Simulation summary

crystal, symmetry, case, theory, remark, result, experimental value
Ga2AgLi, "I-4m2, No. 119", -, r²SCAN+rVV10, -, crystal density 6.70 g/cc; cohesion energy 2.86 eV/atom; Fermi-level density of states 0.291 per eV per atom, -
AlGaSrTe4, "I222, No. 23", -, HSE06, -, calculated minimum direct band gap 1.74 eV; calculated energy gap including spin-orbit interaction 1.25 eV, -
Zn2PN3, "Cmc21, No. 36", (100) slab, RPBE, -, E_ad of H using RPBE 0.62 eV, -
MgCuO2, "C2/m, No. 12", (10-1) slab, r²SCAN+rVV10, -, E_surf 0.90 J m⁻², -
Ba4SnS5, I4, -, G0W0@r²SCAN, -, calculated G₀W₀ quasiparticle band gap 3.13 eV, -
GaBeIr2, "Fm-3m, No. 225", interstitial Co, r2SCAN, with one Be atom pushed out of its site, binding energy E_b of one inserted Co atom -4.35 eV; relaxation volume of one Co interstitial 16.3 Å^3, -
Ta2MnZn2O8, "C2/c, No. 15", (100) slab, the study of adsorption in HSE06+D4 (starting from r²SCAN's structures), -, CO adsorption energy (HSE06+D4) -0.35 eV, -
Ni4YbP2, "P42/mnm, No. 136", -, r2SCAN, -, calculated bandgap 0.00 eV, "band gap 0 eV (metallic, no gap)"
Hf2Se3S3, "Pm, No. 6", -, r²SCAN+rVV10, -, volume 22.4 Å³ per atom, -
OsNbTi, "Cmcm, No. 63", (150) slab, r2SCAN, -, WF 3.64 eV, -
HfLu3N4, "Cmmm, No. 65", -, r2SCAN, -, crystal density 12.41 g/cc; formation energy with respect to competing phases 0 meV/atom; cohesion energy 6.88 eV/atom; Fermi-level density of states 0.13 per eV per atom, -
Bi3O2Se3, "I4/mmm, No. 139", -, r²SCAN+D4, -, crystal density 8.21 g/cc; formation energy with respect to competing phases 36 meV/atom, -
Sb3O4F, "P2/c, No. 13", -, HSE06, -, calculated bandgap 3.58 eV, -
Bi4As2Se3, P-3m1, -, HSE06, without spin-orbit coupling, calculated bandgap 0.61 eV, -
Be16TiSi15As32, "I-4, No. 82", -, HSEsol, -, total magnetic moment per atom 0.00 μ_B/atom, -
Zr2RhAu3, P4mm, (001) surface, r2SCAN, -, E_surf 1.66 J m⁻², -
MnK2Se2, "Ibam, No. 72", -, r2SCAN, -, total magnetic moment per atom 0.00 μ_B/atom, -
γ-molybdenum monocarbide, "P-6m2, No. 187", "(10-10) slab, sites: 1", "RPA, on RPBE's structures", -, ΔE_N* (RPA) -1.37 eV; ΔE_O* (RPA) -1.07 eV; nitrogen adsorption energy minus oxygen adsorption energy within the random-phase approximation (RPA) -0.30 eV, -
pyrite iron disulfide, "Pa-3, No. 205", nonmagnetic calculation, r2SCAN, -, crystal density 5.05 g/cc; cohesion energy 4.03 eV/atom, "FeS2 (pyrite, Pa-3): density 5.02 g/cm³ (specific gravity), cohesive energy 3.92 eV per atom"
alpha-tin tungstate, -, -, "HSE06 with spin-orbit coupling where it matters, at 300 K", -, "m*_DOS,e (HSE06) 3.40 mₑ", -
Zn2MgS3, "Cmc21, No. 36", -, r2SCAN, -, ΔH_f -1.20 eV/atom, -
GaSc3O6, "Ia-3, No. 206", -, TASK, -, calculated E_g^dir − E_g (TASK) 0.00 eV, -
V5Si, "Cmmm, No. 65", (131) slab, r2SCAN, -, WF 4.69 eV, -
8H-SiC, P63mc, (11-21) surface, r2SCAN, may be polar, E_surf 3.39 J m⁻², "SiC (hexagonal, P63mc): mean surface energy 3 J/m²"
Sc2LaSi4, "Immm, No. 71", (001) slab, r2SCAN, -, WF 2.92 eV, -
Co13Fe2, "C2/m, No. 12", (11-1) slab, r2SCAN, -, E_surf 2.72 J m⁻², -
HfSi2O6, C2/c, "element: O, face: (1 0 0)", r2SCAN, -, formation energy of a surface O vacancy 5.72 eV, -
PdNa2S2, "Cmc21, No. 36", (011) slab, r²SCAN+rVV10, may be polar, E_surf 0.66 J m⁻², -
HfK2Se3, "Cmc21, No. 36", -, r²SCAN+rVV10, -, volume 31.6 Å³ per atom, -
Cr3C2, Cmcm, -, r2SCAN, -, highest magnetic moment on any atom 1.16 Bohr magnetons; magnetic polarization J 0.00 T; magnitude of the spin polarisation of the Fermi-level density of states 0.00 %; energy gain of the FM state over the most stable alternative spin configuration -62 meV per magnetic atom, -
Ir3Mg, "Imm2, No. 44", (011) slab, r2SCAN, -, E_surf 2.40 J m⁻², -
TlTi4S8, R-3m, -, r2SCAN, -, volume 24.4 Å³ per atom, -